PBEsol ΔSCF on r²SCAN geometries gives Ca on Al's site next to interstitial Cu in alpha-Al2O3 (space group R-3c) (charge 0, atom: Ca with 6 O at 2.06 to 2.40 Å, part of the defect) (remark: such values missed their lab check, which had only other elements) a core-level Ca 2p binding-energy shift (relative to Ca on Al's site at charge -1) of 0.60 eV.
r²SCAN ΔSCF gives Ca substituting for Ga complexed with the Ga self-interstitial in beta-Ga₂O₃ (charge +2, on the Ga site with 4 O at 1.84 to 1.87 Å and the Ga site with 6 O at 1.94 to 2.07 Å, atom: Ca with 7 O at 2.05 to 2.59 Å, part of the defect) (remark: such values missed their lab check, which had only other elements) a core-level Ca 2p binding-energy shift (relative to Ca on Ga's site at charge -1) of 1.56 eV, an initial-state part of the Ca 2p shift (relative to Ca on Ga's site at charge -1) of 1.73 eV and a final-state (screening) part of the Ca 2p shift (relative to Ca on Ga's site at charge -1) of -0.17 eV.
HSE06 ΔSCF on r²SCAN geometries predicts that Ca on Zr's site next to Hf on Zr's site in monoclinic ZrO2 (space group P21/c) (charge -2, atom: Ca with 7 O at 2.21 to 2.41 Å, part of the defect) (remark: such values missed their lab check, which had only other elements) has a core-level Ca 2p binding-energy shift (relative to Ca on Zr's site at charge -2) of 0.02 eV.